- HCl adsorbed on Rh(111) precovered with 4.0 Cl per nm², 1.01 nm² cell: r²SCAN+rVV10//rev-vdW-DF2 (remark: the same calculation in rev-vdW-DF2 missed its lab check on clean surfaces; an adsorbed state may be short-lived; the slab's lower magnetic state isn't used) E_ads (negative if bound) -0.45 eV, shift in adsorption energy vs. the clean surface (positive if weaker) -0.01 eV
- H-terminated Si(001)-(2×1) with rebonded SB steps, reaction Si3H8(g) + H* → Si2H5* + SiH4(g) (exchange with a surface group; the molecule's Si atom gives one of its own H atoms to the leaving group, and takes the surface's) at a surface Si atom that is rebonded to a step, in-plane supercell area 4.73 nm²: HSE06-D3(BJ)//r²SCAN+rVV10 (remark: not checked against measurements) activation energy with respect to the adsorbed reactant 1.75 eV, E_TS relative to separated reactants 1.12 eV, reverse barrier from the adsorbed products 2.01 eV, overall reaction barrier, maximum energy rise from any state to a subsequent state, including product desorption 1.75 eV
- amorphous Ga-Zn oxide (Ga:Zn = 5:1), Ga atom (bonded to 4 O at 1.81 to 1.86 Å), defect-free, quenched sample 2: LAK on r²SCAN geometries (remark: such values missed their lab check; a learned potential made the glass) C_Q(⁷¹Ga) -16.6 MHz
- melt-quenched amorphous InGaZnO4 (quench rate 3 K/ps), In atom (neighbours O at 2.07, 2.10, 2.18, 2.20 and 2.21 Å; nearest metal Zn at 2.98 Å; 4.49 Å from the defect) at an O vacancy (charge +1; the missing O was bonded to 1 In, 1 Ga and 2 Zn; nearest metals Ga at 1.8 Å, Zn at 1.9 Å, In at 2.5 Å, Zn at 2.8 Å and Ga at 3.6 Å): r²SCAN (remark: not checked against measurements; a learned potential made the glass; it may ionize in a larger cell; this method's Ga and In couplings were 30 to 70% too small in two measured radicals; the isotropic part lacks core polarization; this form is never the stable one in HSE06) isotropic ¹¹⁵In HFCC 167 MHz, ¹¹⁵In A-tensor principal value (smallest by absolute value) 164 MHz, intermediate-magnitude principal value of the ¹¹⁵In hyperfine tensor 165 MHz, ¹¹⁵In hyperfine coupling tensor principal component (largest in magnitude) 173 MHz
- pristine TiN (100) facet, O atom (in C5H9O2; bonded to C, and to Ti of the surface; one of 2 alike) of reacted tBuCOOH (split into C5H9O2 (on Ti) and H (on Ti)), areal coverage of 0.86 per square nanometer: r²SCAN+rVV10 (remark: other products may be lower) O–C bond length 1.27 angstrom, interatomic distance of the O-Ti bond (adsorbate to substrate) 2.06 angstrom, z − z(top heavy atom of the adsorbate-free surface) 2.0 angstrom
- rs-AlN with 25 cation% Ca and 25 cation% Zr, zero stress, one Al24Ca12Zr12N48 special quasirandom structure (SQS): r²SCAN+rVV10 ECN(N) 4.4, mean interatomic distance from N to its bonded neighbors 2.108 angstrom
- 4H-silicon carbide, Al_C center, lowest-energy configuration for each charge state: HSE06 (remark: the same atoms are lower as another defect; not checked against measurements) algebraically smallest eigenvalue of P_ij, the elastic dipole tensor, in the 0 charge state (positive if the crystal expands) 19.3 eV, P_2 (q = 0), elastic dipole tensor eigenvalue with P_1 ≤ P_2 ≤ P_3 (positive for expansion) 28.7 eV, highest principal component of the elastic dipole tensor, P_max (charge state 0, positive for expansion of the host) 31.3 eV
- gas-phase reaction HfCl3(NMe2) → HfHCl3 + MeN=CH2: PBE0-D3(BJ) (remark: not checked against measurements) molar enthalpy of reaction, Δ_rH_m, at 298 K 239.1 kJ mol⁻¹, reaction entropy at a temperature of 298 K and a pressure of 1 bar 161 J/(mol K)
- polar Pca2₁ phase of Hf0.5Zr0.5O2 with 18.8 cat.% Eu and compensating vacancies on 4.69% of O sites, no applied stress, random alloy modelled by one Hf13Zr13Eu6O61 SQS, single-domain, axis convention: 1 the longest axis, 3 parallel to P on the fluorite-referenced branch: PBEsol (remark: not checked against measurements; the polar phase is strongly distorted; a more distorted form of the stress-free polar phase is lower) C11 306 GPa, C22 355 GPa, C33 345 GPa, C23 130 GPa, C13 108 GPa, C12 132 GPa
- water-induced rupture of the Si–Si bond in the model SiGe cluster Si(GeH3)2(OH)-SiH3 in aqueous medium, adduct-free direct route in pure H₂O, 3 explicit waters in addition to the reactants: r²SCAN-D4/SMD//B3LYP-D4 (remark: this method missed its lab check; the change with temperature is unreliable) base-10 logarithm of the per-bond Eyring rate (s⁻¹) in neat water at 80 °C -3.6, base-10 logarithm of the per-bond Eyring rate (s⁻¹) in neat water at 160 °C -2.0
- dissociation of adsorbed SiH4 into adsorbed SiH3 and H on Cl-precovered Mo(110) (5.3 Cl atoms per nm²), slab cell with a surface area of 1.12 nm²: harmonic transition-state theory on rev-vdW-DF2 (remark: this method missed its lab check on clean surfaces' barriers; the layer rearranges into a higher form than its reference, and a lower one may exist) common logarithm of the rate constant of the back reaction in s⁻¹ per site, at 300 °C and unit coverages 7.8, log₁₀ of the reaction probability per gas-surface collision at 300 °C, without blocking by the layer 0.0
- a Si vacancy near the interface of SiO2 on Si0.75Ge0.25(110) strained to Si, 4.5 Å into the Si0.75Ge0.25 from interface 2, at a site bonded to 1 Ge + 3 Si: r²SCAN (remark: one site in one model; a broken-symmetry spin state; the same calculation in HSE06 missed its lab check) effective U for charge state 0 0.60 eV
- N_O in amorphous In-Ga-Zn-O (In:Ga:Zn = 1:2:1), 3-fold O site, pre-defect distances 1.82/1.90 Å to Ga and 2.20 Å to In: HSE06 (remark: a learned potential made the glass; not checked against measurements, and a related check on crystals missed; a single hole may be bound too weakly; one site in one model) (0/+) level's depth below the conduction band minimum 0.97 eV, (-/0) level's depth below the conduction band minimum 1.07 eV, (0/+) level relative to the valence band maximum 1.78 eV, (-/0) level relative to the valence band maximum 1.68 eV
- NaCl-type GaN with Sc substituting 50% of the cations, zero stress, one Ga24Sc24N48 special quasirandom structure (SQS): HSE06 on r²SCAN+rVV10 geometries (remark: this method missed its lab check) calculated energy gap (counting any defect levels) 2.51 eV
- the gas-phase ligand exchange Mo(CH2CHCH2)Cp(CO)2 + Zn(C2H5)2 → Mo(C2H5)Cp(CO)2 + Zn(CH2CHCH2)(C2H5): ωB97M-V//ωB97X-D3(BJ) (remark: not checked against measurements) enthalpy change at 298 K from the separated reactants to the singlet activated complex of step 1 of 2 116.0 kJ mol⁻¹
- gaseous TaO(OMe)2, name: dimethoxooxotantalum: ωB97M-V//ωB97X-D3(BJ) Ta 5d character of the excess-electron orbital in the relaxed anion 51 %, Ta 6s character of the excess-electron orbital in the relaxed anion 44 %, r.m.s. radius of the attached electron's orbital in the geometry-optimised anion 1.9 angstrom
- a-Al2O3 with a surface OH coverage of 7.2 per nm², isopropoxodimethylaluminium adsorbed on a full inhibitor layer of acetylacetone (enol) (bound by Hacac + OH* → C5H7O2* + H2O; 3.6 per nm²), less one molecule per cell,, in-plane cell area 1.11 nm²: transition-state theory on ωB97M-V//r²SCAN+rVV10 (remark: not checked against measurements; a better pose may have been missed; one patch of a glass that a learned potential made; the slab has a lower form; with estimated vibrations) Arrhenius activation energy of molecular desorption at 250 °C 1.42 eV, log10 of the rate constant for non-dissociative desorption in s⁻¹ at 150 °C 3.6, log10 of the rate constant for non-dissociative desorption in s⁻¹ at 250 °C 6.9, log10 of the rate constant for non-dissociative desorption in s⁻¹ at 350 °C 9.1
- Si–Si bond cleavage by water in the presence of aqueous ethylenediamine in the Si model cluster Si(OH)3-SiH3, 3 additional explicit water molecules, 1 M etchant, associative mechanism: ωB97M-V/C-PCM//B3LYP-D4 (remark: this method missed its lab check; the change with temperature is unreliable) log10 of the pseudo-first-order Eyring rate constant per bond in s⁻¹ at 80 °C and 1 mol/L etchant 4.7
- amorphous Ga2O3, Ga atom (neighbours O at 1.87, 1.92, 1.92, 1.94 and 1.96 Å; nearest metal Ga at 2.84 Å; 4.3 Å from the defect) at interstitial H (charge 0; as a hydroxyl; nearest metals Ga at 2.1 Å, Ga at 2.4 Å, Ga at 2.6 Å, Ga at 2.9 Å and Ga at 3.4 Å): HSE06 on r²SCAN geometries (remark: a learned potential made the glass; this form is never the stable one in HSE06) s contribution to the local spin moment in the PAW sphere 0.002 electrons, l = 1 projected spin population in the atom's PAW augmentation sphere 0.000 electrons, on-site d spin population (PAW sphere) 0.001 electrons
- clean anatase TiO2(001), etch step CH3Cl(g) → CH3 (on 1 O) + Cl (on 1 Ti) (CH3Cl breaking its C-Cl bond), 1.28 nm² slab cell: transition-state theory on r²SCAN+rVV10 (remark: not checked against measurements) common logarithm of the reaction frequency per free site in s⁻¹ at 25 °C, gas supplied at 1 Torr -3.0, common logarithm of the reaction frequency per free site in s⁻¹ at 250 °C, gas supplied at 1 Torr -1.0, common logarithm of the reaction frequency per free site in s⁻¹ at 600 °C, gas supplied at 1 Torr 0.3, base-10 logarithm of the forward rate constant in s⁻¹ at 25 °C, with the adsorbed state as the initial state -1.9, base-10 logarithm of the forward rate constant in s⁻¹ at 250 °C, with the adsorbed state as the initial state 4.1, base-10 logarithm of the forward rate constant in s⁻¹ at 600 °C, with the adsorbed state as the initial state 7.3
- Si-Si bond-breaking attack of OH⁻(aq) on the SiH2(OH)-Si(SiH3)3 cluster model of silicon, 3 additional explicit water molecules, 1 M etchant, associative mechanism: ωB97M-V/SMD//B3LYP-D4 (remark: this method missed its lab check) electronic complexation energy (reactant complex minus separated reactants) -83.4 kJ mol⁻¹, E_el(TS1, Si-O formation) − E_el(separated reactants) -31.4 kJ mol⁻¹, first-intermediate (adduct) electronic energy relative to the free reactants -80.2 kJ mol⁻¹, TS2 electronic energy referenced to the free reactants (Si-Si bond-breaking step) -80.6 kJ mol⁻¹, ΔE_elec of INT2 (bond broken, new group on the center) vs. separated reactants -124.5 kJ mol⁻¹, third-step (H transfer) transition-state electronic energy relative to the reactants at infinite separation -84.7 kJ mol⁻¹
- Si dangling bond back-bonded to two Si and one O near the Al2O3/Si(001) interface, 0.6 Å into the Si from interface 1, the upper (001) face of Si against Al2O3, total charge 0, reaction: Si-H + HF → Si-F + H2: r²SCAN (remark: one path at one site in one model; not checked against measurements) initial state (IS) energy with the noninteracting neutral passivated defect and HF gas molecule as the reference -0.58 eV, relative energy of the transition structure (zero: neutral passivated defect alone + gaseous HF) 1.06 eV, ΔE of the final state (reference: passivated site alone at q = 0 and free HF) -0.39 eV, reaction energy from isolated reactants to isolated products -1.14 eV
- gaseous Fe(tfac)3, tfac: trifluoroacetylacetonato: PBE0-D3(BJ) (remark: a ground state's spin is unsure) energy of the doublet relative to the sextet 64.7 kJ/mol, energy of the quartet relative to the sextet 80.8 kJ/mol
- bare (111) facet of bixbyite-structured In2O3, ligand transfer O* + NbF5 → O-NbF4* + F*, which hands F to a top In atom (originally bonded to 5 O), 1.78 nm² slab cell: ωB97M-V//r²SCAN+rVV10 (remark: not checked against measurements) energy of adsorption before the reaction step (negative if bound) -2.61 eV, ΔE_rxn (separated reactants → product) -2.22 eV, ΔE (separated reactants → product, best site) -2.22 eV
- a shorted capacitor of wurtzite AlN (0001) between NiAl(110) electrodes, 8 cation planes thick, CsCl-type NiAl strained to fit the film, abrupt single-domain model: RPBE on r²SCAN+rVV10 geometries (remark: not checked against measurements; the electrode is strained by up to 6.0%) through-thickness electric field in the film (positive along P, negative against it) 2.6 MV/cm
- anatase TiO2 supercell of 8 formula units with 1 Ti replaced by Zn and 2 H added interstitially, lowest-energy configuration found, zero stress, space group P1, axes of the ideal anatase cell with a ≤ b: LDA (remark: the same calculation in PBEsol on the r2SCAN+rVV10 structure missed its lab check) high-frequency dielectric constant along a 6.57, ion-clamped dielectric constant along b 6.58, ε^∞_cc 5.64
- gaseous CrCl3, name: chromium trichloride: ωB97M-V//ωB97X-D3(BJ) (remark: spin-contaminated) Cr 3d character of the vertically ionized orbital 56 %, Cl 3p character of the vertically ionized orbital 41 %, root-mean-square orbital radius r_rms of the electron removed by vertical ionization 1.5 angstrom
- defective WZ Zn0.67Mg0.33O with an uncompensated vacancy fraction of 6.25% on the O sublattice, zero stress, one Zn32Mg16O45 special quasirandom structure (SQS): r²SCAN+rVV10 average QTAIM atomic charge of Zn 1.15 e, average QTAIM atomic charge of Mg 1.73 e, average QTAIM atomic charge of O -1.44 e
- β-Si3N4(0001) with 6.0 Si-H and 6.0 NH per nm², band of the bend of NH bonded to two Si (mixed with the antisymmetric Si-N stretch of NH bonded to two Si; 9 modes per cell), 1.5 nm² per periodic cell: PBEsol (remark: not checked against measurements; rough, from few k-points) in-plane infrared intensity I_x + I_y per cell 2500 km/mol
- orthorhombic-phase Hf0.5Zr0.5O2 with TiN(111) top and bottom electrodes and 5.6 O atoms added per nm², Ti atom (bonded to 3 N at 2.08 to 2.23 Å, 1 C at 2.09 Å and 2 O at 2.18 to 2.19 Å; bonded to the added C; in the electrode's outer plane that the polarization points away from) at C on O's site (1.4 Å outside the electrode's outer plane that the polarization points away from) in a stack: r²SCAN ΔSCF (remark: atoms' shifts narrowly missed their lab check; one small model of the interface; the oxide has a head-to-head domain wall) Ti 2p3/2 core-electron binding energy (CEBE) from the Fermi level, with one-line calibration to experiment 455.05 eV, Ti 2p XPS chemical shift from the mean line of the electrode interior in the defect-free stack -0.10 eV
- bare W(110), reaction MeSH → SMe* + H* (by S-H scission; MeSH = methanethiol), 1.13 nm² cell, gas at 10 Pa: transition-state theory on rev-vdW-DF2//r²SCAN+rVV10 (remark: this method missed its lab check on sticking probabilities; an upper limit; no saddle was found) log10 of the reactive sticking probability at 250 °C 0.0
- amorphous Ga-Zn oxide (Ga:Zn = 1:1), O atom (bonded to 4 Ga; to 2 Ga and 1 Zn without the defect; 2.55 Å from the defect) at interstitial H (charge -1; as H on metal; nearest metals Zn at 1.6 Å, Ga at 2.2 Å, Ga at 2.4 Å, Ga at 2.9 Å and Ga at 3.0 Å): HSE06 on r²SCAN geometries (remark: such values missed their lab check; a learned potential made the glass; usually not the lowest form at this charge; the sign means little, as η is near 1) oxygen-17 quadrupolar coupling C_Q -2.29 MHz